{"formula": "YRh4Si2", "sg": "P42/mnm, tetragonal", "case": "neutral V_Si, supercell size: 28 atoms", "xc": "r2SCAN+SOC", "electronic density of states near the Fermi level (within about 0.4 eV) [states/eV per atom]": 0.687}
{"formula": "LiZnBO3", "sg": "P-1, triclinic", "case": "neutral Li_i, supercell size: 48 atoms", "xc": "r2SCAN-L", "calculated largest energy gap near the Fermi level [eV]": 3.557, "calculated energy of the lowest unoccupied state relative to the highest occupied state [eV]": 0.000}
{"formula": "alpha-NiMoO4", "sg": "C2/m, monoclinic", "case": "Ta_Ni (site 1 of 2), 1 out of 4", "xc": "PBEsol+DMFT", "largest persistent d-electron local moment in the paramagnet [μ_B]": 1.856, "largest instantaneous d-shell moment m_inst [μ_B]": 1.909}
{"formula": "MoIr", "sg": "P4/mmm", "case": "(110) surface, 7.7 Å film", "xc": "DFT (LDA)", "workfunction [eV]": 4.99}
{"formula": "NpPt(0 1 0) surface", "sg": "Cmcm, orthorhombic", "case": "20.6 Å thick film", "xc": "rMS-RPBEl", "magnetic moment [Bohr magnetons per atom]": 1.99}
{"formula": "VZrCN", "sg": "R-3m", "case": "neutral Zr-on-V antisite, 32-atom cell", "xc": "r2SCAN+SOC", "electronic density of states near the Fermi level (within about 0.4 eV) [states/eV per atom]": 0.390}
{"formula": "Rh4Al(1 1 0) surface", "sg": "I4/m, tetragonal", "case": "4.2 Å thick film", "xc": "DFT-HSE06", "electronic density of states near the Fermi level (within about 0.2 eV) [states/eV per atom]": 0.615}
{"formula": "TlAsSe3", "sg": "P21, monoclinic", "xc": "DFT-PBEsol", "v_t (polycrystal) [km/s]": 1.068, "θ_D^el [K]": 118.0}
{"formula": "CaInVF6", "sg": "P312", "xc": "PBEsol+U", "largest local spin magnetic moment μ_spin [μ_B]": 1.851}
{"formula": "SrAuAs", "sg": "P63/mmc", "case": "Ge substituting for As, 1 in 8", "xc": "DFT-HSE06", "remark": "doubtful", "total magnetic moment per cell [μ_B]": 0.250, "largest local spin magnetic moment μ_spin [μ_B]": 0.026}
{"formula": "Li18Th9As16Se2", "sg": "R3m, rhombohedral", "case": "two widely spaced dopants", "xc": "DFT-r2SCAN", "a-axis length [Å]": 12.86, "c lattice constant [Å]": 21.01, "shortest Se···Se pair distance d_min [Å]": 6.997}
{"formula": "Ba3Tm2O5Cl2", "sg": "I4/mmm, tetragonal", "xc": "DFT-HSE06", "calculated energy of the lowest unoccupied state relative to the highest occupied state [eV]": 5.038, "largest local spin magnetic moment μ_spin [μ_B]": 1.958}
{"formula": "Pt2PdNi4(11-20) surface", "sg": "R3m, rhombohedral", "case": "4.0 Å thick film", "xc": "DFT-r2SCAN", "electronic density of states near the Fermi level (within about 0.2 eV) [states/eV per atom]": 0.805, "spin polarization near the Fermi level [%]": -58.86, "largest local spin magnetic moment μ_spin [μ_B]": 1.218}
{"formula": "BaTaRhO6(11-20) surface", "sg": "P312, trigonal", "case": "5.3 Å thick film", "xc": "DFT (LDA)", "electron affinity χ [eV]": 5.57}
{"formula": "Sc2SbSe", "sg": "R-3m, rhombohedral", "case": "Ta_Sc, 1 out of 14", "xc": "DFT-r2SCAN", "a-axis length [Å]": 3.990, "c lattice constant [Å]": 19.65, "mean distance between the dopant and its 6 nearest neighbours [Å]": 2.802, "relative variation of the volume per atom [%]": -1.223}
{"formula": "Cs2TlMnCl6", "sg": "Fm-3m, cubic", "case": "neutral V_Cl, 40-atom supercell, referenced to the pure elements", "xc": "DFT-HSE06", "remark": "doubtful: it includes the strain energy of another functional's geometry", "formation enthalpy [eV]": 0.27}